Calculated properties

Compound, Symmetry, Case, Method, Surface energy [J/m2]
LaPt2GaSi, No. 129, (211) face, r2SCAN, 1.34